Computed values

| formula | symmetry | functional | formation enthalpy [eV per atom] |
|---|---|---|---|
| PbBiTe | P-3m1 | r2SCAN+rVV10 | -0.20 |
| PtPdLi$_2$H$_2$ | P4/mmm, tetragonal | r²SCAN | -0.46 |
| Na$_2$As$_2$SeS$_3$ | P1, triclinic | r²SCAN | -0.71 |
| Sn$_3$Cd$_3$Lu$_2$ | R$\bar{3}$m, rhombohedral | r2SCAN+rVV10 | -0.35 |
| FeSnSe2 | Pmmn | r²SCAN | -0.38 |
| rhombohedral NaNbTe2 | #160 | r2SCAN+rVV10 | -0.76 |
| AlIr$_2$Li$_5$Si$_2$ | R3m, rhombohedral | r²SCAN | -0.50 |
| RaBe2S3 | Cmcm | r²SCAN | -1.59 |